formula; system; functional; remark; adsorption energy before reaction (negative if bound) [eV]
bare AlN(10-10); etch step CF3I(g) → CF2 (on 1 Al) + F (on 1 Al) + I (on 1 Al), where the CF2 is held only through its F, with no bond from its C to the surface (CF3I breaking its C-I bond), 0.93 nm² cell; r2SCAN+rVV10; not checked against measurements; -1.11